PET-OMat-S (machine-learned potential) gives GdSc3In2N6 (space group P3m1) a volume of 12.7 Å³ per atom.